crystal & symmetry & case & method & remark & result \\
\hline
4H-tin disulfide & P6$_{3}$mc, no. 186 & - & r2SCAN & - & median energy of the optical transitions 5.976 eV \\
In2SnF6 & C2/m & - & PBEsol & doubtful & median energy of the optical transitions 4.628 eV \\
monoclinic Cl6 In1 Y1 & C2/m, no. 12 & - & r2SCAN+D3(BJ) & - & median energy of the optical transitions 9.240 eV; energy relative to the C2 order -4.001 meV/atom \\
beta-gallium selenide & - & - & LDA & - & median energy of the optical transitions 4.447 eV \\
monoclinic As3 Bi1 Ru2 & Pm, no. 6 & - & r2SCAN & - & median energy of the optical transitions 2.927 eV \\
monoclinic Cu1 Li2 S4 Sb1 & Pc, no. 7 & +1% biaxial strain in the (001) plane & r2SCAN & - & median energy of the optical transitions 5.037 eV; energy relative to the unstrained cell 0.928 meV/atom; mean in-plane stress, positive in tension 0.746 GPa \\
orthorhombic Be1 Cu2 Ge1 S4 & Ama2, no. 40 & - & PBEsol & doubtful: it relaxed to a cell whose proportions differ from the given one's by over 8% & median energy of the optical transitions 4.439 eV; energy relative to the I-4 order 29.98 meV/atom; hole mass (harmonic mean over directions) 0.392 m_e \\
Ac2HfN2S2 & I4/mmm & - & WC & - & median energy of the optical transitions 5.345 eV \\
Mg3Nb2O8 & C2/m & -3% uniaxial strain along [100] & TASK & - & median energy of the optical transitions 9.632 eV \\
orthorhombic O6 Pd3 Zn1 & Cmmm, no. 65 & -1.5% uniaxial strain along [010] & PBEsol & - & median energy of the optical transitions 2.371 eV; energy relative to the unstrained cell 2.034 meV/atom; uniaxial stress, positive in tension -3.809 GPa \\
hexagonal Ga2 Mg2 O5 & P6$_{3}$/mmc, no. 194 & - & TASK & - & median energy of the optical transitions 12.12 eV \\
WZ gallium arsenide & - & +5.4% shear strain between [0001] and [1-100] & LDA & - & median energy of the optical transitions 3.635 eV; energy relative to the unstrained cell 7.304 meV/atom; shear stress 1.952 GPa \\